{"compound": "Bi3Os2ReO11", "space_group": "Pnnn", "method": "r2SCAN meta-GGA", "volumetric mass density [g/cm^3]": 11.08, "signed distance to the hull of all other phases (positive above) [meV per atom]": 41, "E_coh [eV/atom]": 4.97, "electronic DOS g(EF) [per eV per atom]": 0.09}
{"compound": "tetragonal As₄Ga₂MgSi", "space_group": "I-42m, No. 121", "method": "r2SCAN+rVV10", "average volume per atom [Å^3/atom]": 23}
{"compound": "fergusonite lanthanum niobate(010) surface", "space_group": "C2/c, No. 15", "method": "r2SCAN meta-GGA", "surface energy per unit area [J/m²]": 0.7}
{"compound": "NaAg3Bi2Ni4V6O24", "space_group": "I212121", "system": "(110) surface", "method": "r2SCAN+U", "surface energy per unit area [J/m²]": 0.8}
{"compound": "Ta3VC4", "space_group": "Cmmm", "method": "r2SCAN meta-GGA", "formation energy from the elements [eV/atom]": -0.6}
{"compound": "hexagonal BaHg₅(10-11) surface", "space_group": "P6/mmm, No. 191", "method": "DFT (PBEsol)", "remark": "perhaps lowered by a distortion", "surface energy per unit area [J/m²]": 0.4}
{"compound": "HfZr3N4", "space_group": "Pm-3m", "method": "isotropic Eliashberg theory in r2SCAN", "superconducting transition temperature from isotropic Eliashberg theory [K]": 13.1}
{"compound": "gaudefroyite (B₃CCa₄Mn₃O₁₅)", "method": "r2SCAN+U", "magnetization M [μB per atom]": 0.5}
{"compound": "rhombohedral Cd₃Ge₂MgSe₃Te₃", "space_group": "R3m, No. 160", "method": "r2SCAN+rVV10", "magnetization M [μB per atom]": 0.0}
{"compound": "monoclinic MoO₈TiW", "space_group": "P2₁, No. 4", "method": "DD-r2SCANH with spin-orbit coupling", "difference between the lowest direct and fundamental band gaps (E_dir − Eg) in DD-r2SCANH [eV]": 0.02}
{"compound": "orthorhombic Al₂MgN₄Si", "space_group": "Cmc2₁, No. 36", "method": "DD-r2SCANH", "calculated electronic band gap [eV]": 6.3}
{"compound": "triclinic AlBe₂F₁₄H₄InNNa₂Tl₃", "space_group": "P1, No. 1", "method": "DD-RSH-CAM with spin-orbit coupling", "calculated electronic band gap [eV]": 6.4}
{"compound": "orthorhombic BeGa₂O₄", "space_group": "Pnma, No. 62", "method": "r2SCAN meta-GGA", "volumetric mass density [g/cm^3]": 4.61, "signed distance to the hull of all other phases (positive above) [meV per atom]": 43, "E_coh [eV/atom]": 5.28}
{"compound": "cubic CdCu₄O₈Zn", "space_group": "F-43m, No. 216", "method": "r2SCAN meta-GGA", "volumetric mass density [g/cm^3]": 6.22, "signed distance to the hull of all other phases (positive above) [meV per atom]": 58, "E_coh [eV/atom]": 3.76}
{"compound": "trigonal AuGa₉HfPt₈Ta₈(10-11) surface", "space_group": "P31m, No. 157", "method": "r2SCAN meta-GGA", "remark": "may be polar", "surface energy per unit area [J/m²]": 2.5}
{"compound": "rhombohedral CaCo₇Hf₅Sb₈TaTi", "space_group": "R3m, No. 160", "method": "DFT (PBEsol)", "magnetization M [μB per atom]": 0.0}